First-principles data

Calculations on C-site O (O_C) in beta-CSi (q = +1, S = 1/2, no scattering by free electrons or holes) with HSE06 (partly with r2SCAN force constants) + T-matrix and Boltzmann transport (remark: the same calculation in r2SCAN missed its lab check on dopants that give free carriers; the defect's scattering is probably a little low; leaves out scattering by the defect's spin or reorientation) yield a κL at room temperature with 1 × 10¹⁷ defects/cm³ of 539 W m-1 K-1, a κph (T = 300 K, n_def = 1 × 10¹⁸ cm⁻³) of 521 W m-1 K-1, a κ_lat(300 K) at a defect concentration of 1×10¹⁹ cm⁻³ of 447 W m-1 K-1, a lattice thermal conductivity at room temperature for a defect concentration of 1 × 10²⁰ cm⁻³ of 280 W m-1 K-1 and a κL at room temperature with 1 × 10²¹ defects/cm³ of 114 W m-1 K-1.
With PBEsol (partly with r2SCAN force constants) + T-matrix and Boltzmann transport, we obtain for In-site Nb (Nb_In) in GaInO4Zn [R3m] (ordered structure, charge state +2, phonon-carrier scattering neglected, defect concentration 1×10²⁰ cm⁻³, directionally averaged) (remark: the same calculation in r2SCAN missed its lab check on dopants that give free carriers; the defect's scattering is probably a little low; the change in the bonds probably reaches beyond the atoms calculated; the real, disordered material conducts heat much less well) a lattice thermal conductivity κL at room temperature including only the force-constant perturbation of the defect of 18.6 W m-1 K-1.